First-principles data

| Crystal | System | Functional | Remark | Initial-state contribution to the Ga 1s binding energy shift from the average over Ga atoms in the defect-free film [eV] | Initial-state Ga 1s core-level binding energy shift relative to the same atom in the defect-free structure [eV] |
|---|---|---|---|---|---|
| amorphous indium gallium oxide with an atomic In:Ga ratio of 1:1 | Ga atom (bonded to 5 O; to 4 O without the defect; 2.78 Å from the defect) at an O vacancy (charge +2; the missing O was bonded to 2 In and 1 Ga; nearest metals In at 2.2 Å, In at 2.4 Å, Ga at 2.8 Å, Ga at 3.1 Å and Ga at 3.4 Å) | r2SCAN meta-GGA | not checked against measurements; a learned potential made the glass; includes a lasting rearrangement of the glass; without the cell's charged background, about 0.2 eV higher per unit of positive charge; with the core hole its sign may differ | 0.05 | 0.02 |
| amorphous Ga$_{2}$O$_{3}$ | Ga atom (bonded to 4 O; 3.52 Å from the defect) at interstitial H (charge -1; as a hydroxyl; nearest metals Ga at 2.6 Å, Ga at 2.6 Å, Ga at 2.8 Å, Ga at 2.9 Å and Ga at 3.1 Å) | r2SCAN meta-GGA | not checked against measurements; a learned potential made the glass; metals trap two of the electrons, and in HSE06 such forms are almost never as stable as charge +1; includes a lasting rearrangement of the glass; without the cell's charged background, about 0.2 eV higher per unit of positive charge; with the core hole its sign may differ | -0.03 | 0.08 |
| amorphous In-Ga-Zn oxide (In:Ga:Zn = 3:1:2) | Ga atom (bonded to 4 O; 3.09 Å from the defect) at an O vacancy (charge +2; the missing O was bonded to 1 In, 1 Ga and 2 Zn; nearest metals Zn at 2.6 Å, Zn at 2.9 Å, Ga at 3.1 Å, In at 3.1 Å and In at 3.4 Å) | r2SCAN meta-GGA | not checked against measurements; a learned potential made the glass; includes a lasting rearrangement of the glass; without the cell's charged background, about 0.2 eV higher per unit of positive charge; with the core hole its sign may differ | -0.24 | -0.32 |
| amorphous multicomponent oxide with In, Ga and Zn cations in a mole ratio of 1:3:2 | Ga atom (bonded to 4 O; 2.64 Å from the defect) at interstitial H (charge -1; as a hydroxyl; nearest metals Ga at 2.5 Å, Zn at 2.5 Å, Ga at 2.6 Å, In at 3.0 Å and Zn at 3.4 Å) | r2SCAN meta-GGA | not checked against measurements; a learned potential made the glass; metals trap two of the electrons, and in HSE06 such forms are almost never as stable as charge +1; without the cell's charged background, about 0.2 eV higher per unit of positive charge; with the core hole its sign may differ | 0.03 | 0.08 |
| amorphous In-Ga-Zn oxide (In:Ga:Zn = 1:1:2) | Ga atom (bonded to 4 O; 3.80 Å from the defect) at an O vacancy holding two H (charge +2; as one H on metal and a hydroxyl; the missing O was bonded to 1 In and 3 Zn; nearest metals Zn at 2.0 Å, Zn at 2.0 Å, In at 2.1 Å, Zn at 2.4 Å and Zn at 3.6 Å) | r2SCAN meta-GGA | not checked against measurements; a learned potential made the glass; without the cell's charged background, about 0.2 eV higher per unit of positive charge; with the core hole its sign may differ | -0.21 | 0.07 |
| amorphous multicomponent oxide with In, Ga and Zn cations in a mole ratio of 1:1:4 | Ga atom (bonded to 4 O; 3.83 Å from the defect) at an O vacancy holding one H (charge -1; as H on metal; the missing O was bonded to 4 Zn; nearest metals Zn at 1.5 Å, Zn at 1.7 Å, In at 2.1 Å, Zn at 2.7 Å and Zn at 3.3 Å) | r2SCAN meta-GGA | not checked against measurements; a learned potential made the glass; it may ionize in a larger cell; metals trap two of the electrons, and in HSE06 such forms are almost never as stable as charge +1; without the cell's charged background, about 0.2 eV higher per unit of positive charge; with the core hole its sign may differ | -0.06 | 0.06 |
| amorphous indium gallium oxide with an atomic In:Ga ratio of 3:1 | Ga atom (bonded to 4 O; 3.47 Å from the defect) at an O vacancy (charge 0; the missing O was bonded to 3 In and 1 Ga; nearest metals Ga at 1.5 Å, In at 1.8 Å, In at 2.4 Å, In at 3.3 Å and Ga at 3.3 Å) | r2SCAN meta-GGA | not checked against measurements; a learned potential made the glass; with the core hole its sign may differ | -0.01 | -0.27 |
| amorphous Ga-Zn oxide (Ga:Zn = 5:1) | Ga atom (bonded to 5 O; to 4 O without the defect; 2.88 Å from the defect) at interstitial H (charge -1; as a hydroxyl; nearest metals Ga at 2.3 Å, Ga at 2.4 Å, Ga at 2.4 Å, Ga at 2.9 Å and Ga at 3.0 Å) | r2SCAN meta-GGA | not checked against measurements; a learned potential made the glass; metals trap two of the electrons, and in HSE06 such forms are almost never as stable as charge +1; without the cell's charged background, about 0.2 eV higher per unit of positive charge; with the core hole its sign may differ | -0.01 | -0.14 |
| InGaZnO$_{4}$ in a low-density amorphous state at 5.53 g/cm³ | Ga atom (neighbours O at 1.79, 1.85, 1.86 and 1.88 Å; nearest metal Ga at 2.99 Å; 2.33 Å from the defect) at interstitial H (charge +1; as a hydroxyl; nearest metals Ga at 2.3 Å, Zn at 2.6 Å, Zn at 2.7 Å, Ga at 2.9 Å and In at 3.1 Å) | r2SCAN meta-GGA | not checked against measurements; a learned potential made the glass; without the cell's charged background, about 0.2 eV higher per unit of positive charge; with the core hole its sign may differ | 0.51 | 0.77 |
| amorphous multicomponent oxide with In, Ga and Zn cations in a mole ratio of 5:1:3 | Ga atom (bonded to 4 O; 3.19 Å from the defect) at an O vacancy (charge +2; the missing O was bonded to 1 In, 1 Ga and 2 Zn; nearest metals Zn at 2.0 Å, Zn at 2.3 Å, In at 2.6 Å, Ga at 2.9 Å and Ga at 3.2 Å) | r2SCAN meta-GGA | not checked against measurements; a learned potential made the glass; includes a lasting rearrangement of the glass; without the cell's charged background, about 0.2 eV higher per unit of positive charge; with the core hole its sign may differ | -0.24 | -0.18 |
| amorphous indium gallium oxide with an atomic In:Ga ratio of 1:2 | Ga atom (bonded to 4 O; 3.70 Å from the defect) at an O vacancy holding two H (charge +2; as one H on metal and a hydroxyl; the missing O was bonded to 1 In and 2 Ga; nearest metals Ga at 1.8 Å, In at 2.1 Å, Ga at 2.2 Å, In at 3.3 Å and Ga at 3.6 Å) | r2SCAN meta-GGA | not checked against measurements; a learned potential made the glass; the structure isn't a minimum in HSE06; without the cell's charged background, about 0.2 eV higher per unit of positive charge; with the core hole its sign may differ | 0.35 | 0.09 |
| amorphous Ga-Zn oxide (Ga:Zn = 2:1) | Ga atom (bonded to 6 O; 2.89 Å from the defect) at interstitial H (charge +1; as a hydroxyl; nearest metals Zn at 2.2 Å, Zn at 2.4 Å, Zn at 2.5 Å, Ga at 2.7 Å and Zn at 2.9 Å) | r2SCAN meta-GGA | not checked against measurements; a learned potential made the glass; without the cell's charged background, about 0.2 eV higher per unit of positive charge; with the core hole its sign may differ | -0.15 | 0.16 |
| amorphous Ga-Zn oxide (Ga:Zn = 1:2) | Ga atom (bonded to 4 O; 3.53 Å from the defect) at interstitial H (charge -1; as H on metal; nearest metals Ga at 1.5 Å, Zn at 2.2 Å, Zn at 2.3 Å, Zn at 2.9 Å and Zn at 3.4 Å) | r2SCAN meta-GGA | not checked against measurements; a learned potential made the glass; usually not the lowest form at this charge; without the cell's charged background, about 0.2 eV higher per unit of positive charge; with the core hole its sign may differ | 0.26 | -0.33 |
| amorphous multicomponent oxide with In, Ga and Zn cations in a mole ratio of 1:4:1 | Ga atom (bonded to 4 O; 3.35 Å from the defect) at interstitial H (charge +1; as a hydroxyl; nearest metals Ga at 2.5 Å, Zn at 2.5 Å, In at 3.0 Å, Ga at 3.4 Å and In at 3.4 Å) | r2SCAN meta-GGA | not checked against measurements; a learned potential made the glass; without the cell's charged background, about 0.2 eV higher per unit of positive charge; with the core hole its sign may differ | 0.03 | 0.02 |
| amorphous multicomponent oxide with In, Ga and Zn cations in a mole ratio of 4:2:3 | Ga atom (bonded to 4 O; 2.79 Å from the defect) at interstitial H (charge +1; as a hydroxyl; nearest metals In at 2.6 Å, In at 2.6 Å, In at 2.7 Å, Ga at 2.8 Å and In at 3.0 Å) | r2SCAN meta-GGA | not checked against measurements; a learned potential made the glass; without the cell's charged background, about 0.2 eV higher per unit of positive charge; with the core hole its sign may differ | -0.34 | 0.19 |
| amorphous multicomponent oxide with In, Ga and Zn cations in a mole ratio of 1:3:6 | Ga atom (with a share of the trapped electrons; neighbours O at 1.84, 1.85 and 2.02 Å; nearest metal Ga at 2.51 Å; 1.67 Å from the defect) at an O vacancy (charge 0; the missing O was bonded to 1 In, 2 Ga and 1 Zn; nearest metals Ga at 1.7 Å, Ga at 1.7 Å, Zn at 1.8 Å, In at 2.7 Å and Ga at 3.2 Å) | r2SCAN meta-GGA | not checked against measurements; a learned potential made the glass; with the core hole its sign may differ | 0.66 | 0.21 |